Computed values

La<sub>4</sub>Y<sub>4</sub>Sc in I4/mmm, #139, (001) facet, 5.1 Å slab | DFT-r2SCAN | γ<sub>surf</sub>: 0.83 J m⁻²